First-principles data

| Crystal | Space group | Case | Theory | Remark | Result |
|---|---|---|---|---|---|
| aluminum monoxycarbide (Al₂CO) | P4̄m2 | - | PBEsol | - | second-order elastic constant C13 123.3 GPa; second-order elastic constant C33 158.8 GPa; second-order elastic constant C44 133.9 GPa; Poisson's ratio (Hill) 0.252; polycrystalline P-wave velocity 9.527 km/s; transverse sound velocity vt of the polycrystalline aggregate 5.484 km/s |
| sodium thiophosphate (Na₃PS₄) | Pmn2₁ | - | PBEsol | - | average electronic part of the relative permittivity 3.398; mean long-wavelength refractive index 1.843 |
| MgCd₂Hg₂Te₅ | R3m | - | PBEsol | - | E_f -0.37 eV/atom |
| ScInBiO₂ | I4mm | -2.4% equibiaxial strain in (001) | MACE-MPA-0 (machine-learned potential) | - | softest optical mode frequency at q = 0 (negative if unstable) 14.31 cm^-1 |
| SrCa₂LaRu | P4/mmm | - | HISS | - | calculated electronic band gap 0.00 eV |
| Au₃Ag | Cmmm | - | r2SCAN | - | mean atomic volume 17.4 Å3/atom |
| ZrNb₂Al | P4/mmm | - | WC | - | D(E) averaged from about 0.2 eV below to about 0.2 eV above EF 0.969 states/eV per atom |
| Si5C4Ge | Cm | - | LDA | - | mean atomic volume 11.6 Å3/atom |
| PtZn₂Al | P4/mmm | - | BEEF-vdW | - | D(E) averaged from about 0.4 eV below to about 0.4 eV above EF 0.272 states/eV per atom |
| LaScGa₂ | P4/mmm | - | HSE06 | - | softest optical mode frequency at q = 0 (negative if unstable) 85.59 cm^-1 |
| Sr₂FeCuO₆ | R3̄ | at the lattice parameters of Sr₂FeAuO₆ | PBEsol | without LO-TO splitting | highest-frequency Γ mode without LO–TO splitting 543 cm^-1 |
| Mo₂O₂Br₇Cl | P1 | - | rVV10 | - | calculated electronic band gap 0.55 eV |
| Mg₂CaBN₃ | P6₃/mmc | -1% equibiaxial strain in (0001) | PBEsol | without LO-TO splitting | highest-frequency Γ mode without LO–TO splitting 1729 cm^-1 |
| TiAgCu₄ | F4̄3m | - | LDA | - | mean atomic volume 12.5 Å3/atom |
| Ti₂ZnSn | P4/mmm | - | HSE06 | - | E_f -0.32 eV/atom |
| BaNbP2O8 | C2/m | - | TM | doubtful: a missing or small moment may come from starting with too little spin, or none | D(E) averaged from about 0.4 eV below to about 0.4 eV above EF 0.459 states/eV per atom |
| CaZn | P4/mmm | at the lattice parameters of EuZn | LDA+U | - | calculated electronic band gap 0.00 eV |
| Ba4SnSiS8 | Pm | - | r2SCAN+SOC | - | mean atomic volume 28.7 Å3/atom |
| Zr2As | P-62m | - | optB88-vdW | - | E_f -0.89 eV/atom |
| VTaO₄ | F222 | - | PBEsol | not the ground state | mean atomic volume 11.8 Å3/atom |
| Li₂TiCl₆ | R3̄ | - | rev-vdW-DF2 | - | softest optical mode frequency at q = 0 (negative if unstable) 90.76 cm^-1 |
| CdHgZn₂S₄ | Cm | under uniaxial strain of +1.5% in the [010] direction, other dimensions fixed | PBEsol | doubtful | average electronic part of the relative permittivity 7.056; mean long-wavelength refractive index 2.656 |
| AlB₂P₃ | P3m1 | uniaxial [0001] strain of +0.75% | OFR2 | - | mean atomic volume 14.5 Å3/atom |
| CaLa₂Cd₃ | P4/mmm | - | HISS | - | softest optical mode frequency at q = 0 (negative if unstable) 58.13 cm^-1 |